Simulation summary

Within r²SCAN, of the electrons alone, at long wavelengths, CaIn2O4 in Pnma is found to have a birefringence Δn of 0.043 and an optical refractive index of 2.042. Within r²SCAN, of the electrons alone, at long wavelengths, ordered In0.875Al0.125As in No. 216 is found to have a birefringence Δn of 0.000 and an optical refractive index of 3.460. wurtzite-stannite copper cadmium germanium sulfide in No. 31 was studied in r²SCAN, of the electrons alone, at long wavelengths, where its birefringence Δn equals 0.129 and its optical refractive index equals 2.802. Within r²SCANh, of the electrons alone, at long wavelengths, LiNO3 in R-3c is found to have a birefringence Δn of 0.260 and an optical refractive index of 1.586. As measured, it has a refractive index of 1.735 (at 589 nm, in the basal plane). Within r²SCANh, of the electrons alone, at long wavelengths, pyrochlore Nb2Hg2O7 is found to have a birefringence Δn of 0.000 and an optical refractive index of 2.494. SiTeS in No. 14 was studied in r²SCAN, of the electrons alone, at long wavelengths, where its birefringence Δn equals 0.388 and its optical refractive index equals 2.390. Within r²SCAN+U, of the electrons alone, at long wavelengths, Mo2O4(P2O7) in Pnma is found to have a birefringence Δn of 0.100 and an optical refractive index of 1.788. Li4Ni3MnP4O16 in No. 6 was studied in HSE06, on the structure from r²SCAN+U, of the electrons alone, at long wavelengths, where its birefringence Δn equals 0.021 and its optical refractive index equals 1.715. Within r²SCANh, of the electrons alone, at long wavelengths, HgAg2GeTeS3 in No. 1 is found to have a birefringence Δn of 0.169 and an optical refractive index of 2.746. Within r²SCANh, of the electrons alone, at long wavelengths, SrBa2TeO6 in No. 148 is found to have a birefringence Δn of 0.011 and an optical refractive index of 1.872. Within r²SCANh, of the electrons alone, at long wavelengths, Sn2P2O12S in No. 9 is found to have a birefringence Δn of 0.015 and an optical refractive index of 1.590. Within r²SCAN, of the electrons alone, at long wavelengths, ZrBa6O8 in No. 225 is found to have a birefringence Δn of 0.000 and an optical refractive index of 1.916. ordered In0.75Al0.25P in No. 121 was studied in HSEsol, of the electrons alone, at long wavelengths, where its birefringence Δn equals 0.009 and its optical refractive index equals 2.936. Within r²SCANh, of the electrons alone, at long wavelengths, Ga3BN4 in Cm is found to have a birefringence Δn of 0.045 and an optical refractive index of 2.274. Within r²SCANh, of the electrons alone, at long wavelengths, HfTiO4 in P21212 is found to have a birefringence Δn of 0.108 and an optical refractive index of 2.273. As measured, HfTiO4 (orthorhombic, Pbcn) has a refractive index of 2.2 (film, at 550 nm, annealed, XPS Hf:Ti 0.38:0.62). Nb3LaO9 in No. 12 was studied in HSE06, of the electrons alone, at long wavelengths, where its birefringence Δn equals 0.069 and its optical refractive index equals 2.211. Within r²SCANh, of the electrons alone, at long wavelengths, Th2N2Te in No. 139 is found to have a birefringence Δn of 0.209 and an optical refractive index of 2.836. SbO5P in No. 15 was studied in r²SCAN, of the electrons alone, at long wavelengths, where its birefringence Δn equals 0.058 and its optical refractive index equals 1.749. Sn3Ti2O10 in No. 35 was studied in r²SCAN, of the electrons alone, at long wavelengths, where its birefringence Δn equals 0.161 and its optical refractive index equals 2.244. Mn9Zn3O16 in No. 115 was studied in HSE06, on the structure from r²SCAN+rVV10, of the electrons alone, at long wavelengths, where its birefringence Δn equals 0.254 and its optical refractive index equals 2.142. monoclinic yttrium sesquioxide was studied in PBE0, of the electrons alone, at long wavelengths, where its birefringence Δn equals 0.036 and its optical refractive index equals 1.953. In the lab, it shows a refractive index of 1.97 (B, at 589 nm). Within r²SCAN, of the electrons alone, at long wavelengths, ordered Mg0.25Zn0.75O in No. 8 is found to have a birefringence Δn of 0.017 and an optical refractive index of 1.953. Li3PrS3 in R-3 was studied in r²SCAN, of the electrons alone, at long wavelengths, where its birefringence Δn equals 0.022 and its optical refractive index equals 2.122. two-layer pseudowollastonite (monocalcium silicate) in No. 15 was studied in r²SCAN0, of the electrons alone, at long wavelengths, where its birefringence Δn equals 0.034 and its optical refractive index equals 1.599. Experimentally, it has a refractive index of 1.611 (pseudowollastonite, at 589 nm). Experimentally, CaSiO3 (wollastonite, P-1) has a size of the birefringence of 0.014 (at 589 nm, gamma minus alpha).